First-principles data

## Ga$_{3}$P$_{2}$As in Cc, #9, (010) face, t$_{film}$ = 5.8 Å
HISS results
ionization energy: 6.02 eV